{"compound": "the reaction Ru(CH3C(O)CHC(CH2)O)(acac)(CO)2* → Ru(acac)(CO)2* + CH3C(O)CHC(CH2)O* on Ru(0001) precovered with 15.7 Si per nm²", "system": "1.59 nm² cell, acac: acetylacetonate", "method": "r2SCAN+rVV10//rev-vdW-DF2", "remark": "the same calculation in rev-vdW-DF2 missed its lab check on clean surfaces' barriers; an adsorbed state may be short-lived; the search may have missed a lower arrangement of the layer; the barrier may be far too high, as the top wasn't joined to the reactant; no saddle, as the path falls straight to the products; further bonds break past the saddle", "barrier along the proposed path, relative to the adsorbed reactant [eV]": 0.24}
{"compound": "AlHI2* → AlI2* + H* on Mo(110)", "method": "optB88-vdW//rev-vdW-DF2", "remark": "the same calculation in rev-vdW-DF2 missed its lab check; a bond is so stretched that an adsorbate may be little more than its pieces; no saddle, as the path falls straight to the products; a reactant or product has no intact minimum; further bonds break past the saddle", "barrier along the proposed path, relative to the adsorbed reactant [eV]": 0.14}